## ScAl (Pm-3m), Pd on Al's site
optB86b-vdW on r2SCAN geometries results
remark: not checked against measurements
solution energy of Pd relative to bulk Pd and bulk Al: -0.59 eV

## the reaction Al(Me-amd)Cl* → Al(Me-amd)* + Cl* on Al-terminated NiAl(100), Me-amd: N,N'-dimethylacetamidinate
RPBE//rev-vdW-DF2 results
forward barrier E$_{a}$,fwd, referenced to the adsorbed reactant: 1.03 eV